1. formation of Ni(TMEDA)Cl* and AlCl3* from Ni(TMEDA)Cl2* and AlCl2* over Al/Ni-terminated NiAl(110), tmeda: tetramethylethylenediamine: harmonic transition-state theory on optB88-vdW//rev-vdW-DF2 (remark: the same calculation in rev-vdW-DF2 missed its lab check on barriers; the saddle is only one stage's, and another may be higher; a lower minimum lies just before the saddle; DFT didn't follow the whole path) common logarithm of the rate constant of the forward reaction in s⁻¹ per site, at 200 °C and unit coverages 9.6, common logarithm of the rate constant of the forward reaction in s⁻¹ per site, at 300 °C and unit coverages 10.0, common logarithm of the rate constant of the forward reaction in s⁻¹ per site, at 400 °C and unit coverages 10.4
2. dissociation of adsorbed CH3CH into adsorbed CH2CH and H on Co(0001): harmonic transition-state theory on RPBE//rev-vdW-DF2 base-10 logarithm of the forward reaction rate constant in s⁻¹ at 200 °C 7.2, base-10 logarithm of the forward reaction rate constant in s⁻¹ at 300 °C 8.1, base-10 logarithm of the forward reaction rate constant in s⁻¹ at 400 °C 8.7, log10 of the reverse rate constant in s⁻¹ at 300 °C, per site at unit coverages 8.4
3. the reaction SiF4* → SiF3* + F* on Ir(211): harmonic transition-state theory on optB88-vdW//rev-vdW-DF2 (remark: the same calculation in rev-vdW-DF2 missed its lab check on barriers) base-10 logarithm of the forward reaction rate constant in s⁻¹ at 200 °C 4.0, base-10 logarithm of the forward reaction rate constant in s⁻¹ at 300 °C 5.4, base-10 logarithm of the forward reaction rate constant in s⁻¹ at 400 °C 6.3, log10 of the reverse rate constant in s⁻¹ at 300 °C, per site at unit coverages 4.4, log10 of the fraction of gas-phase collisions with the surface that lead to reaction at 300 °C -6.8
4. the reaction CH3CH(CH3)NH* → CH3CH(CH3)N* + H* on Al-terminated θ-CuAl2(001): harmonic transition-state theory on RPBE//rev-vdW-DF2 base-10 logarithm of the forward reaction rate constant in s⁻¹ at 200 °C 1.1, base-10 logarithm of the forward reaction rate constant in s⁻¹ at 300 °C 3.2, base-10 logarithm of the forward reaction rate constant in s⁻¹ at 400 °C 4.7, log10 of the reverse rate constant in s⁻¹ at 300 °C, per site at unit coverages 0.7
5. *MoCl4 → *MoCl3 + *Cl on Mo(110) predosed with hydrogen to 10.7 atoms nm⁻², slab area 1.12 × 10⁻¹⁴ cm² per cell: harmonic transition-state theory on r2SCAN+rVV10//rev-vdW-DF2 (remark: the same calculation in rev-vdW-DF2 missed its lab check on clean surfaces' barriers; it may split as it lands; may be too fast, as any rise to the separated fragments isn't counted) base-10 logarithm of the forward reaction rate constant in s⁻¹ at 200 °C 9.3, base-10 logarithm of the forward reaction rate constant in s⁻¹ at 300 °C 9.9, base-10 logarithm of the forward reaction rate constant in s⁻¹ at 400 °C 10.3
6. reaction AlH2(Me-amd)* → AlH(Me-amd)* + H* on Ru(0001), Me-amd: N,N'-dimethylacetamidinate: harmonic transition-state theory on optB88-vdW//rev-vdW-DF2 (remark: the same calculation in rev-vdW-DF2 missed its lab check on barriers) base-10 logarithm of the forward reaction rate constant in s⁻¹ at 200 °C 13.0, base-10 logarithm of the forward reaction rate constant in s⁻¹ at 300 °C 13.0, base-10 logarithm of the forward reaction rate constant in s⁻¹ at 400 °C 13.1, log10 of the reverse rate constant in s⁻¹ at 300 °C, per site at unit coverages 12.6, log10 of the fraction of gas-phase collisions with the surface that lead to reaction at 300 °C 0.0
7. SiH2CH3(ads) → SiHCH3(ads) + H(ads) on TiSi(210) (Si termination, b < c < a setting): harmonic transition-state theory on r2SCAN+rVV10//rev-vdW-DF2 (remark: the same calculation in rev-vdW-DF2 missed its lab check on barriers) base-10 logarithm of the forward reaction rate constant in s⁻¹ at 200 °C 10.6, base-10 logarithm of the forward reaction rate constant in s⁻¹ at 300 °C 11.1, base-10 logarithm of the forward reaction rate constant in s⁻¹ at 400 °C 11.4, log10 of the reverse rate constant in s⁻¹ at 300 °C, per site at unit coverages 12.2
8. cleavage of adsorbed CH2NH into adsorbed CH2N and one H adatom on the Si-terminated (021) face of TiSi2 in the C49 structure (lattice constants ordered a < c < b): harmonic transition-state theory on RPBE//rev-vdW-DF2 (remark: the surface itself rearranges) base-10 logarithm of the forward reaction rate constant in s⁻¹ at 200 °C 4.1, base-10 logarithm of the forward reaction rate constant in s⁻¹ at 300 °C 5.7, base-10 logarithm of the forward reaction rate constant in s⁻¹ at 400 °C 6.9
9. CH2CHC(O)CHCHCHCH* + O* -> CH2CHC(O)CHCHCHC* + OH* on Ni (111): harmonic transition-state theory on r2SCAN+rVV10//rev-vdW-DF2 (remark: the same calculation in rev-vdW-DF2 missed its lab check on barriers; close to its periodic image, so may depend on the cell's size) common logarithm of the rate constant of the forward reaction in s⁻¹ per site, at 200 °C and unit coverages 1.4, common logarithm of the rate constant of the forward reaction in s⁻¹ per site, at 300 °C and unit coverages 3.5, common logarithm of the rate constant of the forward reaction in s⁻¹ per site, at 400 °C and unit coverages 5.0, log10 of the reverse rate constant in s⁻¹ at 300 °C, per site at unit coverages 3.3
10. dissociation of adsorbed WO2Br into adsorbed WOBr and O on W(110): harmonic transition-state theory on optB88-vdW//rev-vdW-DF2 (remark: the same calculation in rev-vdW-DF2 missed its lab check on barriers) base-10 logarithm of the forward reaction rate constant in s⁻¹ at 200 °C 11.2, base-10 logarithm of the forward reaction rate constant in s⁻¹ at 300 °C 11.5, base-10 logarithm of the forward reaction rate constant in s⁻¹ at 400 °C 11.7, log10 of the reverse rate constant in s⁻¹ at 300 °C, per site at unit coverages 3.7
11. reaction Ti(N(CH3)2)2Cl2* → Ti(N(CH3)2)Cl2* + N(CH3)2* on Al-terminated Al3Ti(110): harmonic transition-state theory on r2SCAN+rVV10//rev-vdW-DF2 (remark: the same calculation in rev-vdW-DF2 missed its lab check on barriers) base-10 logarithm of the forward reaction rate constant in s⁻¹ at 200 °C 6.4, base-10 logarithm of the forward reaction rate constant in s⁻¹ at 300 °C 7.7, base-10 logarithm of the forward reaction rate constant in s⁻¹ at 400 °C 8.6, log10 of the reverse rate constant in s⁻¹ at 300 °C, per site at unit coverages 4.7, log10 of the fraction of gas-phase collisions with the surface that lead to reaction at 300 °C 0.0
12. Si2* ⟶ 2 Si* on RuAl(100) with Al termination: harmonic transition-state theory on RPBE//rev-vdW-DF2 base-10 logarithm of the forward reaction rate constant in s⁻¹ at 200 °C 3.0, base-10 logarithm of the forward reaction rate constant in s⁻¹ at 300 °C 4.7, base-10 logarithm of the forward reaction rate constant in s⁻¹ at 400 °C 5.8, log10 of the reverse rate constant in s⁻¹ at 300 °C, per site at unit coverages 4.8